{"formula": "W-Mo compound WMo", "sg": "Pmm2", "case": "(010)-oriented surface, 6.7 Å thin film", "xc": "PBEsol", "surface energy [J/m²]": 3.4}
{"formula": "LuAlO3 (lutetium aluminum oxide)", "sg": "R3c", "xc": "PBE", "highest zone-centre vibration of the computed cell [cm⁻¹]": 716.1}